First-principles data

Within r2SCAN, a (111) slab of CuN$_{36}$W$_{17}$Zn$_{18}$ [P3m1] is found to have a surface energy γ of 1.8 J/m^2.